Calculated properties

According to r2SCAN + transition-state theory with a kT/h prefactor, a Si dangling bond (back-bonded to two Ge and one O) near the HfO₂/SiO₂/Si₀.₇₅Ge₀.₂₅(001) interface with Si₀.₇₅Ge₀.₂₅ strained to Si (0.4 Å into the Si0.75Ge0.25 from interface 4, the lower (001) face of Si0.75Ge0.25 against SiO2, total charge 0, reaction: Si-H + H2S → Si-SH + H2) (remark: one path at one site in one model; the products have a lower arrangement; not checked against measurements) has a base-10 logarithm of the reverse rate constant (s⁻¹) including zero-point energy at 125 °C of 0.3 and a base-10 logarithm of the reverse rate constant (s⁻¹) including zero-point energy at 400 °C of 5.7.

At the r2SCAN + transition-state theory with a kT/h prefactor level, three-coordinated Si defect (2 × Si, 1 × O neighbors) near the interface of Si(001) with HfO₂ (0.6 Å into the Si from interface 2, the lower (001) face of Si against HfO2, total charge 0, reaction: among the atoms of Si-F + H2O, a step that breaks Si-F, Hf-O, O-Hf, Hf-O and O-H and forms Si-O, O-Hf, O-H, Hf-F and Hf-O) (remark: one path at one site in one model; a more direct path may be much lower; an end point may not be fully relaxed; the products have a lower arrangement; not checked against measurements) shows a base-10 logarithm of the reverse rate constant (s⁻¹) including zero-point energy at 125 °C of 6.9 and a base-10 logarithm of the reverse rate constant (s⁻¹) including zero-point energy at 400 °C of 9.6.